Simulation summary

La2SrO4 (Fd-3m, #227) by r2SCAN (on a learned potential's structures, which DFT didn't relax again where its forces were small, with any size correction from that potential's own relaxations) → E_m (H_i, 3D) 0.63 eV
PtGeTe (P2_13, #198) by r2SCAN+rVV10 → shear modulus G 76 GPa, E-modulus 191 GPa
Cd3I5 (C2/m, #12) by DFT-HSE06 → calculated min. direct gap 2.82 eV
LaFeOsSi2 (I-4m2), no spin by DFT-r2SCAN → cell volume per atom 17.2 Å³ per atom